Computed values

ditantalum carbide (#162) by r2SCAN -> avg. Bader charge (Ta) 1.05 e, avg. Bader charge (C) -2.11 e
Ba$_{2}$Rh$_{2}$Zn (#71) by r2SCAN -> electric field gradient V$_{zz}$ at Zn 9.16 ×10²¹ V/m², electric field gradient asymmetry η at the zinc nucleus 0.69, magnitude of the Zn quadrupole coupling constant 27.0 MHz, highest ν$_{NQR}$(Zn) 7.52 MHz
Co$_{3}$Cu (#166) by r2SCAN -> Im ε$_{inter}$ at ħω = 3 eV 14, Im ε$_{inter}$ at ħω = 5 eV 4.3
Ir$_{2}$ZnIn$_{4}$ (#166) by r2SCAN -> width of the hyperbolic region 0.00 eV, average interband contribution to Im(ε) in the 800–2500 nm range 34
Ca$_{2}$Ni$_{3}$PdSb$_{4}$ (#115) by r2SCAN -> nearest-neighbour bond length d(Ni–Sb) 2.48 Å, nearest-neighbour bond length d(Pd–Sb) 2.63 Å, nearest-neighbour bond length d(Ca–Ni) 3.33 Å
Ti5Sn2 (C2/m), 119Sn Mössbauer spectrum by r2SCAN -> isomer shift at Sn nuclei (CaSnO$_{3}$ or SnO$_{2}$ standard) 1.59 mm/s, Sn quadrupole splitting -0.38 mm/s, electric field gradient V$_{zz}$ at Sn 4.34 ×10²¹ V/m², electric field gradient asymmetry η at the tin nucleus 0.51
Zr2Ti5Co2Zn (P4/mbm) by r2SCAN -> magnetization M 0.1 Bohr magnetons per atom
ScNiGe$_{3}$ (#65) by r2SCAN -> nearest-neighbour bond length d(Ni–Ge) 2.23 Å, nearest-neighbour bond length d(Sc–Ge) 3.00 Å